DFT results

## La<sub>3</sub>PdGa<sub>5</sub>O<sub>14</sub> (space group P321)
r2SCAN shifted to the HSE06 gap results
refractive index at long wavelengths: 1.99
electronic permittivity: 3.96
refractive index at 589 nm: 2.04
birefringence at long wavelengths: 0.056
birefringence at 589 nm: 0.064
Abbe number: 26

## TiTaNbRh (space group P4mm)
r2SCAN meta-GGA results
interband ε2 (0.5 eV): 96
interband ε2 (0.75 eV): 74
interband ε2 (1 eV): 59
interband ε2 (1.25 eV): 48
interband ε2 (1.5 eV): 32
interband ε2 (2 eV): 22

## Tl<sub>2</sub>FePu<sub>3</sub>O<sub>12</sub> (space group C2/m)
r2SCAN meta-GGA results
volume: 17.2 Å³ per atom

## Mg<sub>3</sub>Ni<sub>2</sub>Ga (space group Fd-3m)
r2SCAN meta-GGA results
remark: metallic, and in good metals electrons carry most of the heat
electronic thermal conductivity by Wiedemann Franz at 300 K: 64 W/(m K)
bulk over shear modulus: 1.56
longitudinal sound speed: 5.90 km/s
transverse sound speed: 3.47 km/s
mean sound speed: 3.84 km/s
Debye temperature: 459 K
minimum lattice thermal conductivity: 1.1 W/(m K)

## LiCeBr<sub>5</sub> (space group C2/c)
r2SCAN+rVV10 results
distance to the next valence band: 0.01 eV

## V<sub>6</sub>RhAl (space group Pm-3)
r2SCAN meta-GGA results
unscreened plasma energy of free electrons: 2.90 eV
lowest plasmon: 10.35 eV
plasmonic quality −ε1/ε2 at 633 nm: 0.19
sunlight absorbed by an opaque piece: 33 %
daylight through a 10 nm film: 14 %
mean interband ε2 from 800 to 2500 nm: 67

## Rb3BiU3Se8 (space group R-3m)
r2SCAN+rVV10 results
sizes of spin moments (with spin-orbit coupling, U): 2.32 μB
net spin moment (with spin-orbit coupling): 7.65 μB per formula unit

## Hf3NiIr2ZnAl2 (space group Amm2)
r2SCAN meta-GGA results
absorption of a small sphere in water (400 to 700 nm): 13 μm²/μm³
absorption of a small sphere in water (700 to 1350 nm): 4.9 μm²/μm³

## Sr2NiZn (space group R3m)
r2SCAN+rVV10 results
resistivity times mean free path along worst axis: 19.8 ×10⁻¹⁶ Ω m²

## Ca2Au2SbAs (space group P3m1)
r2SCAN meta-GGA results
bulk modulus: 58 GPa

## CoAsTe (space group P2<sub>1</sub>/c)
r2SCAN meta-GGA results
colour CIELAB (L*): 78
colour CIELAB (a*): 0.00
colour CIELAB (b*): -1
colour CIELAB (C*): 1

## CrCoSi (space group Pnma)
r2SCAN meta-GGA results
hole mass (along b): 2.0 m_e
hole mass (along c): 2.6 m_e
hole mass (along a): 3.5 m_e

## LaMg<sub>4</sub>Ir (space group Pmma)
r2SCAN meta-GGA results
electrons per atom (filled shells, La 5d): 2.7
band centre from the Fermi level (filled shells, La 5d): -1.66 eV
electrons per atom (filled shells, La 4f): 0.2
band centre from the Fermi level (filled shells, La 4f): -1.63 eV
electrons per atom (filled shells, Ir 5d): 8.6
band centre from the Fermi level (filled shells, Ir 5d): -2.51 eV

## HfNb<sub>5</sub>C<sub>6</sub> (space group C2/m)
r2SCAN meta-GGA results
elastic constant (C46): 35.8 GPa

## RbRuIrAs<sub>2</sub> (space group I-4m2)
HSE06 hybrid DFT results
calculated band gap with spin-orbit coupling: 0.00 eV

## Ca2In3Si2 (space group C2/m)
r2SCAN meta-GGA results
plasma frequency: 4.73 eV
rms Fermi velocity: 7.88 ×10⁵ m/s
resistivity times mean free path: 18.2 ×10⁻¹⁶ Ω m²
lowest plasma frequency: 3.88 eV
highest plasma frequency: 5.15 eV
resistivity times mean free path along best axis: 15.3 ×10⁻¹⁶ Ω m²

## Pt<sub>2</sub>Cu<sub>3</sub> (space group R-3m)
r2SCAN meta-GGA results
interband ε2 (3 eV): 10
interband ε2 (5 eV): 5.0

## Hg2P3Cl (space group C2/c)
r2SCAN shifted to the HSE06 gap results
calculated onset above band gap: 0.53 eV
onset of direct absorption at 10 per μm: 2.44 eV
direct absorption at 589 nm: 0.00 per μm
efficiency of an ideal solar cell 0.5 μm thick by direct absorption: 12.2 %

## C<sub>8</sub>H<sub>14</sub>O<sub>4</sub> (space group P1)
r2SCAN+rVV10 results
nearest neighbours (H–O): 0.98 Å
nearest neighbours (C–H): 1.09 Å
nearest neighbours (C–O): 1.23 Å

## Sr<sub>3</sub>La (space group P-6m2)
r2SCAN meta-GGA results
field gradient Vzz (La): 2.15 ×10²¹ V/m²
field gradient's asymmetry (La): 0.00
quadrupole coupling size (La): 10.7 MHz
highest NQR line (La): 2.30 MHz

## Mg<sub>3</sub>IrIn (space group P2<sub>1</sub>/m)
r2SCAN meta-GGA results
plasma frequency: 4.79 eV
rms Fermi velocity: 6.58 ×10⁵ m/s
resistivity times mean free path: 14.9 ×10⁻¹⁶ Ω m²
lowest plasma frequency: 3.82 eV
highest plasma frequency: 5.75 eV
resistivity times mean free path along best axis: 10.7 ×10⁻¹⁶ Ω m²

## K<sub>2</sub>NpHfO<sub>6</sub> (space group Fm-3m)
r2SCAN meta-GGA results
electron density of states mass: 12 m_e
effective density of conduction states at 300 K: 1e+21 per cm³
distance to the next conduction band of its spin: 0.00 eV
hole density of states mass: 40 m_e
effective density of valence states at 300 K: 6.4e+21 per cm³
distance to the next valence band of its spin: 0.46 eV

## Mg<sub>2</sub>ZrAl (space group P4/mmm)
r2SCAN meta-GGA results
absorption of a small sphere in water (400 to 700 nm): 17 μm²/μm³
absorption of a small sphere in water (700 to 1350 nm): 5.5 μm²/μm³

## Y<sub>3</sub>Cu<sub>2</sub>Au (space group P4/mmm)
r2SCAN meta-GGA results
formation energy: -0.45 eV per atom